Calculated properties

formula; space group; method; result
orthorhombic Al2Ga2Zn; Ibam, no. 72; r2SCAN; "imaginary part of the dielectric constant due to interband transitions at 3 eV 12; imaginary part of the dielectric constant due to interband transitions at 5 eV 2.5"
Y6Ru5Pd; Immm; r2SCAN; "imaginary part of the dielectric constant due to interband transitions at 3 eV 9.6; imaginary part of the dielectric constant due to interband transitions at 5 eV 9.4"
cubic AlCoFeSi; F-43m, no. 216; r2SCAN; "imaginary part of the dielectric constant due to interband transitions at 3 eV 11; imaginary part of the dielectric constant due to interband transitions at 5 eV 6.6"
Sr2In3Al; P3m1; r2SCAN; "imaginary part of the dielectric constant due to interband transitions at 0.5 eV 6.6; imaginary part of the dielectric constant due to interband transitions at 0.75 eV 3.3; imaginary part of the dielectric constant due to interband transitions at 1 eV 12; imaginary part of the dielectric constant due to interband transitions at 1.25 eV 21; imaginary part of the dielectric constant due to interband transitions at 1.5 eV 32; imaginary part of the dielectric constant due to interband transitions at 2 eV 39"
monoclinic V5TaC3; C2/m, no. 12; r2SCAN; "imaginary part of the dielectric constant due to interband transitions at 3 eV 15; imaginary part of the dielectric constant due to interband transitions at 5 eV 9.6"
monoclinic Sc6C2OS3; C2/m, no. 12; r2SCAN; "imaginary part of the dielectric constant due to interband transitions at 3 eV 5.9; imaginary part of the dielectric constant due to interband transitions at 5 eV 7.1"
hexagonal Sn2In3Rh6B2; P-62m, no. 189; r2SCAN; "imaginary part of the dielectric constant due to interband transitions at 0.5 eV 52; imaginary part of the dielectric constant due to interband transitions at 0.75 eV 53; imaginary part of the dielectric constant due to interband transitions at 1 eV 39; imaginary part of the dielectric constant due to interband transitions at 1.25 eV 23; imaginary part of the dielectric constant due to interband transitions at 1.5 eV 21; imaginary part of the dielectric constant due to interband transitions at 2 eV 15"
tetragonal Al2Zn2Sc; I4/mmm, no. 139; r2SCAN; "imaginary part of the dielectric constant due to interband transitions at 3 eV 22; imaginary part of the dielectric constant due to interband transitions at 5 eV 8.1"
tetragonal GaZn4Au3Ca2; P-4m2, no. 115; r2SCAN; "imaginary part of the dielectric constant due to interband transitions at 0.5 eV 81; imaginary part of the dielectric constant due to interband transitions at 0.75 eV 51; imaginary part of the dielectric constant due to interband transitions at 1 eV 40; imaginary part of the dielectric constant due to interband transitions at 1.25 eV 28; imaginary part of the dielectric constant due to interband transitions at 1.5 eV 27; imaginary part of the dielectric constant due to interband transitions at 2 eV 13"
tetragonal Ru3MoV12; P4/mmm, no. 123; r2SCAN; "imaginary part of the dielectric constant due to interband transitions at 0.5 eV 84; imaginary part of the dielectric constant due to interband transitions at 0.75 eV 60; imaginary part of the dielectric constant due to interband transitions at 1 eV 47; imaginary part of the dielectric constant due to interband transitions at 1.25 eV 37; imaginary part of the dielectric constant due to interband transitions at 1.5 eV 40; imaginary part of the dielectric constant due to interband transitions at 2 eV 34"
cubic AgZr3N; Pm-3m, no. 221; r2SCAN; "imaginary part of the dielectric constant due to interband transitions at 3 eV 14; imaginary part of the dielectric constant due to interband transitions at 5 eV 5.7"
cubic Zn23Zr6B; Fm-3m, no. 225; r2SCAN; "imaginary part of the dielectric constant due to interband transitions at 0.5 eV 45; imaginary part of the dielectric constant due to interband transitions at 0.75 eV 42; imaginary part of the dielectric constant due to interband transitions at 1 eV 38; imaginary part of the dielectric constant due to interband transitions at 1.25 eV 38; imaginary part of the dielectric constant due to interband transitions at 1.5 eV 32; imaginary part of the dielectric constant due to interband transitions at 2 eV 27"
tetragonal AgCoZr2; P4/mmm, no. 123; r2SCAN; "imaginary part of the dielectric constant due to interband transitions at 0.5 eV 98; imaginary part of the dielectric constant due to interband transitions at 0.75 eV 70; imaginary part of the dielectric constant due to interband transitions at 1 eV 41; imaginary part of the dielectric constant due to interband transitions at 1.25 eV 22; imaginary part of the dielectric constant due to interband transitions at 1.5 eV 17; imaginary part of the dielectric constant due to interband transitions at 2 eV 15"
MgIrGa4; C2/m; r2SCAN; "imaginary part of the dielectric constant due to interband transitions at 3 eV 16; imaginary part of the dielectric constant due to interband transitions at 5 eV 8.7"
tetragonal Cu4Pd5Fe; P4/mmm, no. 123; r2SCAN; "imaginary part of the dielectric constant due to interband transitions at 0.5 eV 45; imaginary part of the dielectric constant due to interband transitions at 0.75 eV 42; imaginary part of the dielectric constant due to interband transitions at 1 eV 43; imaginary part of the dielectric constant due to interband transitions at 1.25 eV 39; imaginary part of the dielectric constant due to interband transitions at 1.5 eV 32; imaginary part of the dielectric constant due to interband transitions at 2 eV 19"
hexagonal Nb4InC2Bi; P-6m2, no. 187; r2SCAN; "imaginary part of the dielectric constant due to interband transitions at 0.5 eV 47; imaginary part of the dielectric constant due to interband transitions at 0.75 eV 49; imaginary part of the dielectric constant due to interband transitions at 1 eV 38; imaginary part of the dielectric constant due to interband transitions at 1.25 eV 36; imaginary part of the dielectric constant due to interband transitions at 1.5 eV 28; imaginary part of the dielectric constant due to interband transitions at 2 eV 20"